At the PET-OMat-S (machine-learned potential) level, Ga2Al3N2As3 [Cm] shows a wavenumber of the lowest-lying optical phonon at the Brillouin zone centre (negative if imaginary) of 81.34 cm^-1.
At the PBEsol+U level, MgMnSeTe [No. 25] (remark: not the ground state) shows a wavenumber of the lowest-lying optical phonon at the Brillouin zone centre (negative if imaginary) of 56.09 cm^-1.
At the DFT (PBEsol) level, fluorite-type Al2Cu [Fm-3m] shows a wavenumber of the lowest-lying optical phonon at the Brillouin zone centre (negative if imaginary) of 264.9 cm^-1.
At the DFT (PBEsol) level, lutetium niobate (LuNbO4) [No. 13] shows a wavenumber of the lowest-lying optical phonon at the Brillouin zone centre (negative if imaginary) of 109.8 cm^-1, an orientationally averaged electronic relative permittivity εr,∞ of 5.134 and a polarization-averaged long-wavelength refractive index of 2.266.